Computed values

## wurtzite gallium mononitride, copper interstitial
r²SCAN results
remark: this charge state isn't settled
Bader charge of the Cu atom (defect charge +2): 0.64 e

## alpha-SnO in P4/nmm, interstitial Cu
r²SCAN+rVV10 results
Bader charge of the Cu atom (defect charge +1): -0.11 e

## sinoite (disilicon dinitride oxide), copper-on-silicon substitution
r²SCAN results
Bader charge of the Cu atom (defect charge +1): 1.26 e
Bader charge of the Cu atom (defect charge 0): 1.29 e
Bader charge of the Cu atom (defect charge -1): 1.25 e
Bader charge of the Cu atom (defect charge -2): 1.09 e
Bader charge of the Cu atom (defect charge -3): 0.67 e

## trigonal lithium metaniobate, copper-on-lithium substitution
r²SCAN results
Bader charge of the Cu atom (defect charge +4): 1.58 e
Bader charge of the Cu atom (defect charge +3): 1.52 e
Bader charge of the Cu atom (defect charge +2): 1.48 e
Bader charge of the Cu atom (defect charge +1): 1.26 e
Bader charge of the Cu atom (defect charge 0): 0.84 e

## (110) CuCl, top Cu atom (originally bonded to 3 Cl) carrying 1 CNCH3, A = 1.60 nm² per surface cell
r²SCAN+rVV10 results
remark: the whole slab distorted, so it may not be the real surface
Bader charge of the Cu atom: 0.70 e
total Bader charge of the ligands: 0.02 e
outward displacement of the Cu atom: 0.80 Å
length of the Cu atom's shortest bond to the surface: 2.35 Å
number of the Cu atom's remaining bonds to the surface: 3

## rutile SnO2 in P42/mnm, interstitial Cu
r²SCAN results
remark: this charge state isn't settled
Bader charge of the Cu atom (defect charge +3): 1.36 e

## cubic zinc telluride in F-43m, copper interstitial
r²SCAN+rVV10 results
Bader charge of the Cu atom (defect charge +1): 0.21 e

## orthorhombic hafnium zirconate in Cmmm, copper interstitial
r²SCAN results
Bader charge of the Cu atom (defect charge +2): 1.10 e
Bader charge of the Cu atom (defect charge +1): 0.67 e

## MgAl2O4 spinel in Fd-3m, Cu on Al's site
r²SCAN results
Bader charge of the Cu atom (defect charge +2): 1.54 e
Bader charge of the Cu atom (defect charge +1): 1.50 e
Bader charge of the Cu atom (defect charge 0): 1.45 e
Bader charge of the Cu atom (defect charge -1): 1.19 e
Bader charge of the Cu atom (defect charge -2): 0.67 e

## α-AlF3 in R-3c, interstitial Cu
r²SCAN results
Bader charge of the Cu atom (defect charge +2): 1.46 e
Bader charge of the Cu atom (defect charge +1): 0.82 e
Bader charge of the Cu atom (defect charge 0): 0.28 e
Bader charge of the Cu atom (defect charge -1): -0.46 e

## monoclinic diarsenic triselenide in C2/m, copper-on-arsenic substitution, Wyckoff letter i, multiplicity 4, bonded to 6 Se, mean bond length 2.68 Å
r²SCAN+rVV10 results
remark: this charge state isn't settled
Bader charge of the Cu atom (defect charge 0): 0.57 e

## YAl3N4 in Cm, Cu on Y's site, an ordered alloy
r²SCAN results
remark: this charge state isn't settled
Bader charge of the Cu atom (defect charge +2): 0.59 e